First-principles data

NbC2 (space group P6/mmm) was studied in PBE, where its formation enthalpy equals 0.81 eV/atom.
Tl4SiS4 (space group F-43m, #216) was studied in PBE, where its density equals 4.92 g/cm3, its energy above the lowest-energy combination of other phases equals 105 meV per atom and its cohesive energy Ec equals 3.20 eV/atom. Experimentally, Tl4SiS4 (monoclinic) has a density of 6.59 g/cm³ (calculated from lattice parameters, X-ray).
Within r²SCAN, Na2CdSe2 (space group Ibam, #72) is found to have an atomic volume of 26.3 Å3/atom.
Rb2LiYF6 (space group Fm-3m, #225) was studied in PBE, where its density equals 3.84 g/cm3, its energy above the lowest-energy combination of other phases equals 24 meV per atom and its cohesive energy Ec equals 4.76 eV/atom.
TlNiSb2O8 (space group Immm, #71) was studied in r²SCAN, where its theoretical Eg^dir equals 1.17 eV.
Ti4F9 (space group Pm-3m, #221) was studied in r²SCAN+U (remark: the magnetic order is undecided), where its maximum on-site magnetic moment equals 1.46 Bohr magnetons, its magnetic polarization J equals 0.58 T, its magnitude of the spin polarization at the Fermi level equals 100 % and its energy by which FM order is favored over the best competing order equals 2 meV per magnetic atom.
Within r²SCAN+U, NaMnFeO4 (space group Cmc21) is found to have an atomic volume of 9.9 Å3/atom.
Na3AlF6 (space group P21/c) was studied in r²SCAN, where its density equals 3.02 g/cm3, its energy above the lowest-energy combination of other phases equals -34 meV per atom and its cohesive energy Ec equals 4.61 eV/atom. In the lab, it shows a density of 2.95 g/cm³ (cryolite, given as specific gravity).
Within r²SCAN, RbAl2F7 (space group P2/c, #13) is found to have a theoretical Eg^dir of 8.47 eV.
Within r²SCAN, IrVO4 (space group P2/c, #13) is found to have a maximum on-site magnetic moment of 0.50 Bohr magnetons and a magnetic polarization J of 0.01 T.
Within r²SCAN, Fe2OCl4 (space group P21/m, #11) is found to have a density of 2.87 g/cm3, an energy above the lowest-energy combination of other phases of 65 meV per atom and a cohesive energy Ec of 3.65 eV/atom.
Within HSE06, Y2ThO4F2 (space group P-3m1, #164) is found to have a theoretical Eg^dir of 6.48 eV.
Na3Sb (trisodium antimonide) (space group Cmcm, #63) was studied in PBE, where its magnetic moment per atom equals 0.00 μB per atom.
Li2BeCl4 (space group Ama2, #40) was studied in PBE, where its atomic volume equals 23.2 Å3/atom.
Within r²SCAN+D3, La2TeI2 (space group R-3m) is found to have a density of 5.65 g/cm3, an energy above the lowest-energy combination of other phases of -13 meV per atom and a D(EF) of 0.50 per eV per atom.
Within HSE06, Mg3FeH6 (space group P63/mmc) is found to have a theoretical Eg^dir of 1.60 eV.